First-principles data

Q: What does DFT-r2SCAN give for the (010) zirconium disilicide surface (Cmcm, No. 63) (C49 structure, axes c < a < b, 22.3 Å slab, with a stepped cut in a cell of 3.67 × 7.37 Å, on one of the slab's two faces, for the Si atom 0.67 Å below the outermost atom)?
A: The Bader charge is -0.48 e and the shortest Si-Si distance is 2.295 Å.

Task: estimate the LAK on r2SCAN geometries result for a Ga atom (bonded to 4 O at 1.82 to 1.89 Å) (the lower in coupling of 2 such) in amorphous Ga-Zn oxide (Ga:Zn = 1:1) (defect-free, quenched sample 7) (remark: such values missed their lab check; a learned potential made the glass).
Answer: quadrupole coupling C_Q of ⁷¹Ga -19.1 MHz

Q: What does one-shot HSE06 on r2SCAN+rVV10 orbitals and geometries give for an unsupported (011) nanosheet comprising 8 cationic layers of orthorhombic Pca21-HfO₂ (polar axis c, with 1 × (O replaced by 2 Cl) on each face per 37 Å² cell) (remark: not checked against measurements; includes the effect of the field from its faces' net charge; the bare film is only metastable; it may have no barrier to the lower form; only metastable)?
A: The energy change from the bare film (per O replaced by 2 Cl, taking up HCl and giving off H2O, negative if favorable) is -2.285 eV.

Q: What does rev-vdW-DF2 give for the reaction Cu(hfac)(cod)* + O* → Cu(cod)* + CF3C(O)2CHC(CF3)O* on Cu(111) (cod: 1,5-cyclooctadiene, hfac: hexafluoroacetylacetonate) (remark: this method missed its lab check; the saddle is only one stage's, and another may be higher; a lower minimum lies just before the saddle; DFT didn't follow the whole path; the top lies below the separated reactants or products)?
A: The activation barrier from the separately adsorbed reactants is -0.08 eV.

Q: What does binary-encounter-Bethe (BEB) theory on Hartree-Fock orbitals with an ωB97M-V threshold give for gaseous Fe(C2Me2)(CO)4 (name: (2-butyne)tetracarbonyliron) (remark: not checked against measurements; its ionization threshold is unsure)?
A: The total electron-impact ionization cross section at 50 eV is 19.1 Å², the total electron-impact ionization cross section at 70 eV is 21.5 Å², the total electron-impact ionization cross section at 100 eV is 22.0 Å², the total electron-impact ionization cross section at 200 eV is 18.8 Å², the total electron-impact ionization cross section at 500 eV is 11.8 Å² and the total electron-impact ionization cross section at 1000 eV is 7.38 Å².

Task: estimate the PBEsol on r2SCAN geometries result for vacancy-assisted Zr migration in trinickel silicide (Pm3̄m, No. 221) (on Ni's site, paired with a vacancy of Ni) (remark: not checked against measurements; activation energies built on it missed their lab check).
Answer: migration barrier (in all three dimensions) 1.37 eV and top of the highest hop in which the guest moves (above the lowest guest-vacancy pair) 1.37 eV

Task: estimate the PBEsol on rescaled r2SCAN geometries result for a single B atom inserted into amorphous TiSi (in one cell, at the highest saddle of the easiest endless path, with nearby atoms Si 1.96, Ti 2.06, Ti 2.21, Ti 2.28, Ti 2.33 Å away, without zero-point energy) (remark: not checked against measurements; the chain of hops may not join up in DFT; for H in metallic glasses such barriers are mostly above the measured ones; a learned potential made the glass).
Answer: activation energy of permeation (per atom, from α-rhombohedral B) 1.56 eV and activation energy of diffusion 2.24 eV

Task: estimate the optB88-vdW//rev-vdW-DF2 result for dissociation of adsorbed AlI₃ into AlI₂* and I* on Al-terminated Ni₂Al₃(101̄1) (remark: this method puts whole depositions too far uphill).
Answer: reaction energy (each species adsorbed separately) -0.08 eV